Calculated properties

Task: estimate the SCAN result for ZrSn2 [Fddd].
Answer: formation energy from the elements -0.51 eV/atom